Crystal  Case  Method  Remark  Enthalpy of mixing from the two-dimensional end members FeS and NiS of the same structure type [meV atom⁻¹]
iron nickel sulfide FeNiS2  freestanding sheet  LDA  doubtful: it includes the strain energy of another functional's geometry  19.02